Simulation summary

compound & case & method & remark & result \\
\hline
cubic Y2O3 & N(O)-Si(Y), charge 0, C1 symmetry, local vibrational mode: the 3rd highest of 4 & DFT-r2SCAN & its lab check passed, but had no case like this & harmonic ¹⁴N → ¹⁵N isotope shift for the defect N atom -0.6 cm^-1; isotopic shift Δν in the harmonic approximation (³⁰Si relative to ²⁸Si at the Si atom of the defect) -7.2 cm^-1; harmonic isotopic shift on replacing ¹⁶O with ¹⁸O at a site 1.72 Å from the defect's Si -16.4 cm^-1 \\
GaAs & Si(Ga)-v(Ga), charge 0, Cs symmetry, local vibrational mode: the 3rd highest of 3 & DFT-r2SCAN & the ground state's spin is unsure & isotopic shift Δν in the harmonic approximation (³⁰Si relative to ²⁸Si at the Si atom of the defect) -9.6 cm^-1 \\